Calculated properties

NiZrGe half-Heusler by r2SCAN+rVV10 => shear modulus G 90 GPa, E-modulus 226 GPa
RhInS3 [R3c] by r2SCAN+rVV10 => shear modulus G 52 GPa, E-modulus 134 GPa
ZrPb6O8 [P21/c] by r2SCAN => computed E_g 2.24 eV
ZrBa2ON2 [P4/nmm] by B3LYP => net magnetization 0.00 μB per atom
indium(I) bromide (InBr) [Cmcm] by r2SCAN => B_0 16 GPa
ReWTa2 [P4/mmm] by r2SCAN => rms group velocity of electrons at the Fermi energy 8.63 10⁵ m/s
BeMn2Dy2B7 [Pmc21] by r2SCAN => B_0 182 GPa
GaInCdGeN4 [Pc] by DD-r2SCANH with spin-orbit coupling => computed E_g 2.11 eV